First-principles data

compound; space group; system; method; remark; result
bare GaN(10-10) surface; -; "surface Ga atom (bonded to 3 N, and to F of the adsorbate; 0.2 Å above the adsorbate-free surface's top heavy atom; one of 3 alike) beside reacted NF3 (split into N2 (with N from the slab, on Ga) and 3 × F (on Ga)), surface coverage 1.01 nm⁻²"; PBEsol ΔSCF on r2SCAN+rVV10 geometries; "its lab check passed, but had no case like this; other products may be lower"; Ga 2p3/2 BE shift from the substrate signal 0.77 eV
trigonal Ni2Al3; P-3m1, no. 164; unsupported nanowire of diameter 0.74 nm with its axis along [10-10], made, wire stoichiometry Al14Ni8, 22 atoms in the 1D unit cell; PBEsol on rescaled r2SCAN geometries; "not checked against measurements; partly reconstructed from the ideal cut; a lower structure may have been missed"; "energy ΔE above the bulk crystal at T = 0 K with Al metal as the reservoir for atoms in excess of stoichiometry 0.881 eV/atom; nominal-area surface energy γ (0 K, excess atoms at the chemical potential of bulk Al metal) 1.93 J m⁻²"
Al vacancy near the heterointerface of Al0.25Ga0.75N grown pseudomorphically on GaN(0001); -; in Al0.25Ga0.75N, 3.5 Å from interface 2 (GaN (000-1), N face, against Al0.25Ga0.75N), 4 N neighbours; HISS; "one site in one model; a metastable level in HSE06; a broken-symmetry spin state; the same calculation in HSE06 missed its lab check"; energy of the +1/0 transition level relative to the valence-band edge of GaN 1.39 eV
hydroxylated hexagonal La2O3(0001), with 10.0 OH per nm²; -; "surface O atom (bonded to 2 H and 2 La; donating an H bond to O; 0.2 Å above the adsorbate-free surface's top heavy atom) beside reacted B2H6 (rearranged), coverage 0.83 per nm²"; r2SCAN ΔSCF on r2SCAN+rVV10 geometries; "its lab check passed, but had no case like this; one of several forms of this termination; the surface is metastable, as it has a lower form; the substrate's O line converged slowly; other products may be lower"; initial-state O 1s chemical shift referenced to the substrate signal 2.33 eV
BPSG (Si28B6P4O75 model, Si:B:P = 14:3:2); -; reaction Si-O + HBr → Si-Br + H-O of one molecule with one Si-O bond, attack on the Si of an SiO4 unit at one 1.62 Å bond chosen for a low saddle point, leaving O shared by 2 Si with a bridging angle of 137°; PBE0-D3(BJ) on r2SCAN+rVV10 geometries; the glass is a bond-switching model; "calculated HOMO–LUMO gap at Γ of the initial molecule-free cell 7.73 eV; calculated band gap E_g of the simulation cell (Γ point, pre-reactive complex) 7.39 eV; calculated zone-center band gap of the transition-state supercell 7.52 eV; calculated supercell band gap at Γ in the product state 7.74 eV"
ordered inverse spinel zinc orthostannate; P4_122, no. 91; As_i defect; r2SCAN with HSE06 band edges; "a lower state may be missing; the guest may have taken a host atom's site"; most positive thermodynamically stable charge state 5 e
2H-WSe2; P63/mmc; vacancy of W next to interstitial H, 2H polytype, at the measured lattice, charge +1, atom: Se with 2 W at 2.46 to 2.55 Å, 2.6 Å from the defect; r2SCAN; the ground state's spin is unsure; "net Bader charge on Se in the ground state -0.48 e; defect-induced change in the Bader charge on selenium 0.06 e"
reaction Mo(acac)3* + O* → Mo(acac)2* + CH3C(O)2CHC(CH3)O* on Mo(110) precovered with 6.8 O per nm²; -; 1.75 nm² cell, acac: acetylacetonate; optB88-vdW//rev-vdW-DF2; "the same calculation in rev-vdW-DF2 missed its lab check on clean surfaces' barriers; a lower path, on which other bonds change too, may exist"; activation energy relative to the separately adsorbed reactants 1.79 eV
titanium-substituted rock-salt MgO with 2 Mg vacancies, 2 Ti for Mg per 16 formula units; -; lowest-energy configuration located, stress-free, space-group symmetry C2/m, a_pc ≤ b_pc ≤ c_pc, clamped single domain at 0 K; r2SCAN+rVV10 with PBEsol's Born charges and ε∞; "this method missed its lab check; r2SCAN+rVV10 misses the rise in permittivity seen in real (Be,Mg)O films"; "minimum principal static relative permittivity 10.6; intermediate principal static dielectric constant 15.5; largest principal static dielectric constant 19.0"
reaction of SiH3N(CH3)2 with HBr to form SiH2BrN(CH3)2 and H2 in the gas phase; -; -; PBE0-D3(BJ)//ωB97X-D3(BJ); the same calculation in ωB97M-V missed its lab check on activation energies; activation enthalpy ΔH‡ at 298 K for the singlet pathway from isolated reactants 84.6 kJ/mol
stepped W(110) surface with a single Ni adatom at a close-packed step; -; -; PBEsol; the same calculation in r2SCAN+rVV10 missed its lab check on metal adatoms; step-foot adsorption energy, E_ads = E(slab+atom) − E(slab) − E(atom) -5.885 eV
zinc-blende gallium arsenide; -; Fe_i defect, charge +2, spin 2, about C3v symmetry, nucleus: Ga with 4 As at 2.43 to 2.52 Å and 1 Fe at 3.00 Å, 3.0 Å from the atom with the most spin, mean of 3 alike; HSE06; -; "net spin within the atom's Voronoi cell -0.003 electrons; PAW-sphere s spin population of the atom 0.001 electrons; spin-up minus spin-down p occupation in the atom's PAW sphere -0.008 electrons; d-orbital spin population in the atom's PAW sphere 0.004 electrons"
cubic purple plague; Fm-3m, no. 225; Sb_Au defect, chemical potentials bounded by the elemental phases or spontaneous vacancy formation, competing compounds not considered; RPBE on r2SCAN geometries; not checked against measurements; "defect formation energy of dissolved Sb, Au-rich chemical potentials, bulk Sb reference 2.14 eV; defect formation energy of dissolved Sb, Al-rich chemical potentials, bulk Sb reference 0.88 eV"
van der Waals bilayer of monolayer GaSe-type InTe on polar monolayer α-In2Se3-type Ga2Se3; -; √3×√3 on 2×2 cells, rotated by 30°, the polar layer strained to fit, the polar layer's dipole away from GaSe-type InTe, which lies on its sixfold side; rev-vdW-DF2 with spin-orbit coupling; not checked against measurements; "valence band offset (GaSe-type InTe's edge minus the polar layer's) 0.456 eV; valence band edge of GaSe-type InTe relative to the vacuum below the polar layer -4.466 eV"
bare Si(111), with adatoms and rest atoms (2×2); -; "O atom (in C2H4O2; bonded to C, and to Si of the surface) of reacted acetic acid (inserted into a surface Si-Si bond), surface coverage 0.65 nm⁻²"; r2SCAN+rVV10; "the real surface's full reconstruction is left out; other products may be lower"; "d(O–C) 1.46 Å; O–Si bond length to the surface 1.62 Å; height h above the top non-H atom of the adsorbate-free slab 1.0 Å"
amorphous In-Ga oxide (In:Ga = 1:5); -; "O atom (bonded to 3 Ga; 3.80 Å from the defect) at an O vacancy with one H 2.2 Å away (charge -1; as H on metal; the missing O was bonded to 3 Ga; the metals nearest to the vacant site are Ga at 1.5 Å, Ga at 1.6 Å, Ga at 2.2 Å, In at 3.2 Å and Ga at 3.4 Å)"; r2SCAN; "not checked against measurements; a learned potential made the glass; metals trap two of the electrons, and in HSE06 such forms are almost never as stable as charge +1; without the cell's charged background, about 0.2 eV higher per unit of positive charge; with the core hole its sign may differ"; "O 1s BE shift (initial state only) vs. mean O BE of the defect-free film -0.34 eV; initial-state contribution to the O 1s binding energy shift, referenced to the same atom with no defect present 0.01 eV"
reaction Sc(Me-amd)3(g) + SiH4(g) → ScSi(s) + 3 C2H4(g) + 6 HCN(g) + 13/2 H2(g); -; Me-amd: N,N'-dimethylacetamidinate; r2SCAN+rVV10//rev-vdW-DF2; this method missed its lab check, putting depositions too far uphill; "electronic energy change of the reaction, ΔE 15.82 eV; Gibbs free energy change at 200 °C for gaseous reactants and products each at 1 bar 5.03 eV; Gibbs free energy change at 300 °C for gaseous reactants and products each at 1 bar 3.13 eV; Gibbs free energy change at 400 °C for gaseous reactants and products each at 1 bar 1.23 eV"
gas-phase reaction C6H5NH2 + SiCl(OSiH3)3 → HCl + Si(OSiH3)3(NHC6H5); -; "second reactant: a molecular model of a chloride; surface modeled: silica"; transition-state theory with Eckart tunneling on PW6B95-D3(BJ)//ωB97X-D3(BJ); not checked against measurements; "log10 k at 100 °C (high-pressure limit, k in cm³ molecule⁻¹ s⁻¹) -23.4; log10 k at 200 °C (high-pressure limit, k in cm³ molecule⁻¹ s⁻¹) -22.1; log10 k at 300 °C (high-pressure limit, k in cm³ molecule⁻¹ s⁻¹) -21.2; log10 k at 400 °C (high-pressure limit, k in cm³ molecule⁻¹ s⁻¹) -20.5"
isolated Ni(ads) at step B (triangular microfacet) of Au(111); -; -; transition-state theory on RPBE with r2SCAN+rVV10's prefactor; "the same calculation in r2SCAN+rVV10 missed its lab check on barriers; the adatom is metastable, as it's lower once it enters or rearranges the surface; the prefactor is assumed, and may be tenfold off"; "push-out rate per path for descending the step at 25 °C 1.3e+10 s⁻¹; push-out rate per path for descending the step at 100 °C 3.4e+10 s⁻¹"
OH-terminated α-cristobalite SiO2(101) with 4.9 single Si-OH groups per nm²; -; "band of the bend of OH bonded to Si (mixed with the Si-O stretch of OH bonded to Si; the lower in wavenumber of 2 such; one mode per cell) at the reacting site after the step O-Hf(C5H5)(OH)2* + H2O → O-Hf(OH)3* + CpH (earlier: HfCp(NMe2)3 binds at O-H and loses NMe2 as HNMe2, then H2O replaces the grafted group's NMe2 with OH, releasing HNMe2 (twice)), slab model with a cell area of 1.6 nm²"; PBEsol; "not checked against measurements; the product may have lower forms; rough, from few k-points"; infrared intensity per cell, sum of the two in-plane polarizations 28 km/mol
reaction of CoCl2 with H2O2 to form Co(OOH)Cl and HCl in the gas phase; -; -; ωB97X-D3(BJ); -; "Co–Cl bond distance (reacting bond, first reactant) 2.09 Å; MBO of the reacting Co–Cl bond in reactant 1 1.13; Hirshfeld charge of Co in the first reactant 0.44 e; second reactant's reacting H–O bond length 0.97 Å; Mayer bond order of the reacting H-O bond in the second reactant 0.98"
amorphous TiSi2O6; -; one Xe atom, at one cell's bottleneck, in a ring of 4 Ti, 4 Si and 8 O atoms, centred 1.49 Å from the nearest atom of the undisturbed glass, closest contact Xe to O 2.76 Å; r2SCAN on r2SCAN+rVV10 geometries; "not checked against measurements; a learned potential made the glass; bonds of the glass change; counted from a lower form of the glass"; activation energy for diffusion, from the most stable site to the top of the easiest path through the glass 2.44 eV
Si-rich a-SiN:H with 13 at.% H (Si52N56H16 model); -; reaction Si-Si + HCl → Si-Cl + H-Si of one molecule with one Si-Si bond, at a 2.44 Å bond chosen as representative, where the Si under attack is bound to 3 N and 1 Si and the departing Si to 3 N and 1 Si, the latter's back bonds at 90°, 114° and 119° to the bond; PBE0-D3(BJ) on r2SCAN+rVV10 geometries; "the same calculation in r2SCAN+rVV10 missed its lab check on reaction energies; the glass is a bond-switching model"; product-state energy with the free molecule plus empty glass as the zero of energy (negative = more stable) 1.32 eV
NiCp(NO) adsorbed on Al/Ni-terminated NiAl(110) precovered with 10.7 H per nm²; -; periodic surface cell of 0.94 square nanometres; rev-vdW-DF2; "this method missed its lab check on clean surfaces; the layer rearranges into a higher form than its reference, and a lower one may exist"; "energy of adsorption (negative = exothermic) -1.87 eV; E_ads − E_ads(clean surface), positive if weaker 0.23 eV"